{"compound": "TaN", "space_group": "P-6m2", "system": "iodine trapped by the nitrogen vacancy, I next to 6 Ta and 8 N", "method": "RPBE on rescaled r2SCAN geometries", "remark": "not checked against measurements; the small cell strains the interstitial, raising its energy; the small cell strains the trapped impurity, raising its energy", "binding energy of interstitial I to the vacancy (positive if they attract, without zero-point energy) [eV]": 7.68, "binding energy of interstitial I to the vacancy (positive if they attract, with zero-point energy from r2SCAN) [eV]": 7.68}
{"compound": "PtAl2", "space_group": "Fm-3m", "system": "iodine trapped by the platinum vacancy, I next to 8 Al", "method": "RPBE on rescaled r2SCAN geometries", "remark": "not checked against measurements; the lowest interstitial has a host atom off its site, which may take a high barrier to reach; in the undisturbed crystal it would dissolve less, bind to vacancies much more strongly and perhaps move faster", "binding energy of interstitial I to the vacancy (positive if they attract, without zero-point energy) [eV]": 2.50, "binding energy of interstitial I to the vacancy (positive if they attract, with zero-point energy from r2SCAN) [eV]": 2.50}